Simulation summary

Yb2In3Ga in P3m1, No. 156 by r2SCAN -> lightness (L*) 85, CIE a* -3, CIELAB b* 4, CIELAB chroma C* 5
HoIrSi3 in I4mm, No. 107 by r2SCAN -> lightness (L*) 78, CIE a* 2, CIELAB b* 0.00, CIELAB chroma C* 2
Y2MgAu4Si3 in P-4m2 by r2SCAN -> lightness (L*) 75, CIE a* -1, CIELAB b* -3, CIELAB chroma C* 3
ZrOsSi in Pnma, No. 62 by r2SCAN -> lightness (L*) 75, CIE a* 1, CIELAB b* 1, CIELAB chroma C* 1
IrGaAl4 in I41/amd by r2SCAN -> lightness (L*) 69, CIE a* 6, CIELAB b* -9, CIELAB chroma C* 11
Sr2Ni3RhSb4 in P-4m2, No. 115 by r2SCAN -> lightness (L*) 71, CIE a* 5, CIELAB b* 8, CIELAB chroma C* 9
CsCuPaS4 in P21/m, No. 11 by r2SCAN+rVV10 -> lightness (L*) 67, CIE a* -6, CIELAB b* 13, CIELAB chroma C* 14
Zr2Pt4AlSi3 in P-4m2 by r2SCAN -> lightness (L*) 76, CIE a* -2, CIELAB b* 7, CIELAB chroma C* 7
Zr6ZnAl in P4/mmm, No. 123 by r2SCAN -> lightness (L*) 80, CIE a* 1, CIELAB b* 3, CIELAB chroma C* 4
trititanium aluminide in I4/mmm, No. 139 by r2SCAN -> lightness (L*) 80, CIE a* 0.00, CIELAB b* 2, CIELAB chroma C* 2
La3Pt2Zn4 in C2/m, No. 12 by r2SCAN -> lightness (L*) 82, CIE a* 3, CIELAB b* 18, CIELAB chroma C* 18
Li2Si in R-3m by r2SCAN -> lightness (L*) 71, CIE a* 5, CIELAB b* 34, CIELAB chroma C* 34